Crystal, Space group, Case, Theory, Remark, Result
Cs2Te3 (100) surface, "Immm, no. 71", film thickness 6.6 Å, LDA, -, work function 3.9 eV
TiSnSe2Te2, "P2/m, no. 10", "sheet, 2 layers thick", LDA, "doubtful: the k-mesh, or the interpolation on it, may be too coarse", density of states within about 0.2 eV of the Fermi level 0.398 states/eV per atom
Zn4Hg4SeSTe6, "Cm, no. 8", -, Stillinger-Weber (force field), -, bulk modulus 50 GPa
HfMoGe (001) surface, "Pnma, no. 62", film thickness 16.5 Å, r²SCAN, -, work function 4.3 eV
Au, "C2/m, no. 12", -, r²SCAN, -, density of states within about 0.4 eV of the Fermi level 0.276 states/eV per atom
MnAu2Zn, -, "(110) film, ca. 9 Å thick", HSE06, -, density of states within about 0.2 eV of the Fermi level 0.285 states/eV per atom; spin polarisation near the Fermi level -4.47 %; largest spin moment on one atom 4.574 μB
Y2Sc3InN6, Pmm2, -, PBEsol, -, calculated widest gap near the Fermi level 0.357 eV; calculated gap between filled and empty levels 0.357 eV
Cs2RuCl4Br2, I4/mmm, -, MACE-MPA-0 (machine-learned potential), -, formation energy -1.3 eV per atom
HgZn2Te3 (010) surface, "Imm2, no. 44", film thickness 19.7 Å, HISS+SOC, -, ionization potential 5.4 eV
CsAcS2, "R3m, no. 160", "neutral Ac on the Cs site, 28-site supercell", r2SCAN+rVV10, "doubtful: the moment doesn't fit the electron count, so bands are partly filled on this k-mesh", net spin moment of the cell 1.25 μB; largest spin moment on one atom 0.264 μB
NbSe2Cl2, "P-1, no. 2", "substitutional Mo impurity at the Nb site, 1-in-6 replacement", TPSSh, -, calculated widest gap near the Fermi level 1.694 eV; calculated gap between filled and empty levels 1.694 eV; net spin moment of the cell 1 μB; largest spin moment on one atom 0.935 μB
BaCoNiP2, "I-4m2, no. 119", -, PBEsol, -, volume 17 Å³ per atom
Y6AsSe5, C2/m, "(010) surface, 18.1 Å film", PBEsol, -, work function 2.8 eV
MnRhCl6, C2, -, MS-PBEl, doubtful: it includes the strain energy of another functional's geometry, formation energy -0.8 eV per atom
In2Ga2N3As, P3m1, "(11-20) surface, 8.9 Å film", PBEsol, -, ionization potential 4.7 eV
NaBiHf2O6, R3, -, HSE06, -, lattice constant a 5.704 Å; lattice constant c 14.34 Å
HfTi3S2Se4Te2, Cm, -, vdW-DF-C09, doubtful: it includes the strain energy of another functional's geometry, energy of mixing from Hf2SSe2Te and Ti2SSe2Te in the Pm structure 14.08 meV/atom
LaGaSbBi, "P21, no. 4", "substitutional P impurity at the Bi site, 1-in-8 replacement", PBEsol, -, lattice constant a 4.325 Å; lattice constant b 4.422 Å; lattice constant c 11.65 Å; mean distance from the doped site to its 8 nearest neighbours 3.151 Å; change in volume per atom -1.885 %
ordered Hf0.5Ti0.5Ni (010) surface, "P21/m, no. 11", film thickness 4.0 Å, LDA, -, calculated band gap 0.0 eV
BaMg2Ga6, Immm, "Zn substituting for Ga (3-fold site), 1 in 24", PET-OMat-S (machine-learned potential), -, substitution energy 0.1 eV
YNiP2, "I-4m2, no. 119", -, OFR2, -, density of states within about 0.2 eV of the Fermi level 0.327 states/eV per atom; mean Fermi velocity 5.904 10⁵ m/s
Mg2AgAlS4, I-42m, "(100) surface, 14.2 Å film", MACE-MPA-0 (machine-learned potential), -, surface energy 0.8 J/m²
ordered Mg0.75Zn0.25O (100) surface, "P4/nmm, no. 129", film thickness 7.5 Å, vdW-DF3-opt2, -, ionization potential 4.6 eV
TaNbSi, -, "(110) film, about 9 Å thick ({112} on the underlying tetragonal axes), with Zr for the outermost Ta", PBEsol, -, mean distance to the nearest neighbour 2.593 Å; height between the outermost atoms 7.747 Å; distance from a replaced site to the nearest atom of the rest of the film 2.666 Å